At the DFT-r2SCAN level, Zn4InGaMg2 (space group P-1) shows an average distance between In and its 12 nearest neighbours of 3.017 Å.

According to DFT-r2SCAN, In₃AlTi₆Hf₆ (space group #42) has an average distance between In and its 12 nearest neighbours of 3.045 Å.